formula	system	theory	remark	result
reaction Ir(cod)(Cp)* → Ir(Cp)* + cod* on Ir(211)	cod: 1,5-cyclooctadiene	harmonic transition-state theory on RPBE//rev-vdW-DF2	an adsorbate's ring lies on the surface, and has nearly left its metal; the barrier may be far too high, as the path may not begin at the reactant's lowest pose; only an estimate, as no saddle converged	log10 k_fwd (s⁻¹) at 200 °C -35.7; log10 k_fwd (s⁻¹) at 300 °C -26.7; log10 k_fwd (s⁻¹) at 400 °C -20.4
the reaction HCOOH* → COOH* + H* on Mo(321) precovered with 9.0 CO per nm²	1.11 nm² cell	harmonic transition-state theory on optB88-vdW//rev-vdW-DF2	the same calculation in rev-vdW-DF2 missed its lab check on clean surfaces' barriers; the surface itself rearranges; the layer has a lower arrangement that the search missed; the layer rearranges into a higher form than its reference, and a lower one may exist; the search may have missed a lower arrangement of the layer	log10 k_fwd (s⁻¹) at 200 °C 7.8; log10 k_fwd (s⁻¹) at 300 °C 8.6; log10 k_fwd (s⁻¹) at 400 °C 9.2
the reaction CHCHCCHC* → CHCHCCH* + C* on Rh(100)	-	harmonic transition-state theory on optB88-vdW//rev-vdW-DF2	the same calculation in rev-vdW-DF2 missed its lab check on barriers	log10 k_fwd (s⁻¹) at 200 °C 1.9; log10 k_fwd (s⁻¹) at 300 °C 3.9; log10 k_fwd (s⁻¹) at 400 °C 5.3; log₁₀(k_−1/s⁻¹), reverse step, per site with θ = 1 for each reacting adsorbate, T = 300 °C -3.8
reaction Ru(cymene)(tmm)* → Ru(CH2C(CH)CH2)(cymene)* + H* on Ru(0001) precovered with 1.9 tmm per nm²	1.59 nm² cell, cymene: p-cymene, tmm: trimethylenemethane	harmonic transition-state theory on RPBE//rev-vdW-DF2	the barrier may be too low, as DFT didn't follow the whole path; may be too fast, as any rise to the separated fragments isn't counted; the reactant is unbound in this method, so this means little	log10 k_fwd (s⁻¹) at 200 °C -4.6; log10 k_fwd (s⁻¹) at 300 °C -1.8; log10 k_fwd (s⁻¹) at 400 °C 0.3